Calculated properties

Hf3Zr4Sc5Co2Bi4 (space group Amm2) by r²SCAN+rVV10 → formation energy -0.4 eV per atom
Zr<sub>3</sub>Nb<sub>3</sub>Sn<sub>2</sub>Pb (space group #189) by r2SCAN → formation energy -0.2 eV per atom
CuAgIn2Sn2Se8 (space group Imm2) by PET-OMAD-S (machine-learned potential) → formation energy -0.4 eV per atom
Ru<sub>7</sub>Rh<sub>2</sub>Ni (space group #156) by r2SCAN → formation energy 0.0 eV per atom
TiVGe (space group #129) by HSE06 (remark: doubtful: it includes the strain energy of another functional's geometry) → formation energy -0.7 eV per atom
ZrTiS<sub>2</sub>Se<sub>2</sub> (space group #8) by r²SCAN+D3(BJ) → formation energy -1.6 eV per atom
B19 VPt (space group #51) by optB86b-vdW (remark: doubtful: it includes the strain energy of another functional's geometry) → formation energy -0.6 eV per atom
Pd2Au2Ag3 (space group C2/m) by PET-MAD-S 1.6 (machine-learned potential) → formation energy -0.1 eV per atom
PbMn<sub>2</sub>Cl<sub>6</sub> (space group #162) by HSE06 → formation energy -1.5 eV per atom
PdAgZn<sub>2</sub> (space group #225) by r2SCAN → formation energy -0.3 eV per atom
MgRh<sub>4</sub>Ge<sub>6</sub> (space group #121) by HSE06 (remark: doubtful: it includes the strain energy of another functional's geometry) → formation energy -0.6 eV per atom
Hf4C2SiGe (space group P-6m2) by r2SCAN → formation energy -0.9 eV per atom
Sc<sub>5</sub>RuAu<sub>4</sub> (space group #123) by PET-MAD-S 1.6 (machine-learned potential) → formation energy -0.8 eV per atom
aluminum selenide (space group #156), atomically thin sheet, 1 layer thick by r²SCAN+rVV10 → formation energy -0.9 eV per atom
Nb<sub>2</sub>MoSiGe (space group #26) by SCAN (remark: doubtful: it includes the strain energy of another functional's geometry) → formation energy -0.5 eV per atom
WMoO<sub>6</sub> (space group #6) by LDA (remark: doubtful: it includes the strain energy of another functional's geometry) → formation energy -2.3 eV per atom
Ga<sub>6</sub>Al<sub>2</sub>P<sub>5</sub>Sb<sub>3</sub> (space group #160) by r²SCAN+SOC (remark: doubtful: it includes the strain energy of another functional's geometry) → formation energy -0.3 eV per atom
ScBiSe<sub>3</sub> (space group #11) by WC (remark: doubtful: it includes the strain energy of another functional's geometry) → formation energy -1.0 eV per atom
Fe10Ga5Sn (space group Immm) by PBEsol → formation energy -0.1 eV per atom
lanthanum scandate (space group #161) by r2SCAN → formation energy -3.9 eV per atom
Zn4Te3S (space group P-43m) by r²SCAN+rVV10 → formation energy -0.6 eV per atom
Mg<sub>6</sub>CdZnO<sub>8</sub> (space group #12) by HSE06 → formation energy -2.4 eV per atom
Cs3RbMg4P4 (space group I4mm) by PET-OMat-S (machine-learned potential) → formation energy -0.6 eV per atom
CuAg<sub>6</sub>Pd<sub>5</sub>Sn<sub>4</sub> (space group #42) by r²SCAN+rVV10 (remark: doubtful: it includes the strain energy of another functional's geometry) → formation energy -0.2 eV per atom